Simulation summary

[WC] Li4Cd4TiAg (P4/m) (remark: doubtful: it includes the strain energy of another functional's geometry): excess enthalpy over a mechanical mixture of P4/m Li2Cd2Ag and P4/m Li2Cd2Ti = 64.18 meV/atom